Simulation summary

## freestanding (110)-oriented ZrO2 thin film 8 cation layers thick, cut from the ferroelectric orthorhombic Pca2_1 phase, polar axis along c, 2 O per surface replaced by 2 F each, per 37 Å² cell
one-shot HSE06 on r²SCAN+rVV10 orbitals and geometries results
remark: not checked against measurements
specific surface energy (mean of both faces, relative to the crystal and free HF and H2O at 0 K): -0.57 J/m^2
total energy referenced to the monoclinic (P21/c) bulk crystal and isolated HF and H2O at T = 0 K: -104.2 meV per cation
polymorph energy of the bulk from which the slab was cut, measured from the monoclinic (P21/c) bulk: 62.4 meV per cation
substitution energy per O replaced with 2 F, relative to the clean slab, with HF as reactant and H2O as by-product (negative if exothermic): -2.443 eV
shift in bulk-based ionization potential from the bare-slab value (averaged over both surfaces): 3.39 eV

## freestanding (110)-oriented HfO2 thin film 7 cation layers thick, cut from the ferroelectric orthorhombic Pca2_1 phase, polar axis along c, clean surfaces
PBEsol on r²SCAN+rVV10 geometries results
remark: not checked against measurements
specific surface energy (mean of both faces): 1.77 J/m^2
ΔE_tot w.r.t. the bulk P21/c phase: 637.6 meV per cation
polymorph energy of the bulk from which the slab was cut, measured from the monoclinic (P21/c) bulk: 60.0 meV per cation
magnitude of the vacuum potential step across the slab: 0.13 eV

## a free-standing (110) film of 16 cation layers cut from polar orthorhombic (Pca21) Hf0.5Zr0.5O2, polar axis c, Hf and Zr in alternate planes, bare
LDA on r²SCAN+rVV10 geometries results
remark: not checked against measurements
specific surface energy (mean of both faces): 1.79 J/m^2
ΔE_tot w.r.t. the bulk P21/c phase: 301.2 meV per cation
polymorph energy of the bulk from which the slab was cut, measured from the monoclinic (P21/c) bulk: 43.9 meV per cation
magnitude of the vacuum potential step across the slab: 0.01 eV